* HfSeTe in P3m1: PBE+D3(BJ) DOS at E_F 0.236 states/eV per atom, Fermi-surface average of v_F 3.729 10⁵ m/s
* ScAlN2, (11-20) thin film, roughly 8 Å in thickness, corresponding to a {110} face of the cubic parent: GGA-PBEsol ionization potential (IP) 3.70 eV
* TiTaNbAl9 in Fmm2, Zn substituting for Al (next to 8 Al, 1 Nb, 1 Ta and 2 Ti), 1 in 27: GGA-PBE DOS within ~0.4 eV of E_F 0.299 states/eV per atom
* In3GaSe3S in P3m1, neutral Ga vacancy, supercell size: 32 atoms: PBEsol+D3(BJ) (remark: doubtful: the moment doesn't fit the electron count, so bands are partly filled on this k-mesh) net magnetic moment of the simulation cell (spin only) 0.555 Bohr magnetons, maximum local spin moment 0.071 Bohr magnetons
* IrCuAl2 in P4/mmm, (110) slab, 6.3 Å thick: GGA-PBEsol γ_surf 1.63 J m-2
* fcc Ir in Fm-3m, Fe substituting for Ir, 1 in 27: GGA-PBEsol DOS within ~0.4 eV of E_F 0.895 states/eV per atom, near-E_F spin polarization 4.33 %, net magnetic moment of the simulation cell (spin only) 1.614 Bohr magnetons, maximum local spin moment 2.127 Bohr magnetons
* Hf4Co7Ge6 in Im-3m: PBE+rVV10L DOS within ~0.4 eV of E_F 0.457 states/eV per atom
* Zr3VC4 in Pm-3m: r²SCAN DOS within ~0.4 eV of E_F 0.354 states/eV per atom
* CoPd2Ni in Pmm2, (110) surface, 6.4 Å film: WC calculated bandgap energy 0.00 eV
* CaSO4 in F-43m, neutral O vacancy, supercell size: 24 atoms: GGA-PBE mean radial shift ⟨Δr⟩ of the defect's first neighbours (negative if inward) -0.320 angstrom, maximum host-atom displacement Δr_max 0.320 angstrom
* MnBiSbTe4 in R3m: PBE+D3(BJ) (remark: doubtful: the gap is so narrow that the bands may be crossed or inverted) calculated bandgap energy 0.12 eV
* SnSSe in P6_3mc, atomically thin sheet, N = 4 layers: DFT-LDA cleavage energy 0.20 J m-2